DFT results

r2SCAN predicts that CaLaNiSi2 (C2/m, No. 12) has a V/N of 21 Å3/atom.
r2SCAN gives NaCo4S5 (R-3m, No. 166) a calculated density of 4.32 g cm⁻³, a ΔE vs. competing phases of 102 meV per atom, a cohesive energy Ec of 4.01 eV per atom and a DOS at EF of 0.33 per eV per atom.
r2SCAN+rVV10 predicts that CaCuGaP2 (P3m1, No. 156) has a ΔEf of -0.7 eV per atom.
HSE06 predicts that LiAuIn2Te4 (I-4, No. 82) has a calculated band gap of 1.2 eV.
r2SCAN gives KLaMg7As6 (P312, No. 149) a ΔEf of -0.9 eV per atom.
r2SCAN predicts that Cs2FeO3 (C2/c, No. 15) has a calculated density of 5.32 g cm⁻³ and a cohesive energy Ec of 4.02 eV per atom.
r2SCAN predicts that Cu2Pd5O8 (Immm, No. 71) has a ΔEf of -0.6 eV per atom.
r2SCAN+rVV10 gives Nd(OH)3·2H2O (Pnma, No. 62) a V/N of 8 Å3/atom.